Simulation summary

compound	space group	system	method	remark	ΔE_f [eV/atom]
Hf3ZrFe4Cu2	P1	-	DFT-r2SCAN	-	0.12
monoclinic SnTi2Ca2O8	#12	-	DFT-r2SCAN	-	-3.08
rhombohedral BaPbF6 (barium hexafluoroplumbate)	#148	-	DFT-HSE06	-	-2.81
tetragonal CaGe3	#139	-	r2SCAN+rVV10	-	-0.28
orthorhombic RuB (ruthenium monoboride)	#71	-	DFT-PBEsol	-	-0.34
monoclinic In3Hg2Ag3Te4Se4	#3	-	DFT (LDA)	doubtful: it includes the strain energy of another functional's geometry	-0.22
ZrRhZnIn	F-43m	-	r2SCAN+SOC	doubtful: it includes the strain energy of another functional's geometry	-0.55
tetragonal GaAlTl2Se4	#121	-	DFT-HSE06	-	-0.76
monoclinic CuPdBr6	#12	freestanding sheet, 1-layer slab	r2SCAN+rVV10	doubtful: it includes the strain energy of another functional's geometry	-0.45
Cr2AgS4	C2/m	-	DFT-HSE06	doubtful: it includes the strain energy of another functional's geometry	-0.70
Hf2PtS2Te2Se2	Cm	-	r2SCAN+D3(BJ)	-	-1.03
tetragonal NiHf4Si	#124	-	DFT-HSE06	doubtful: it includes the strain energy of another functional's geometry	-0.50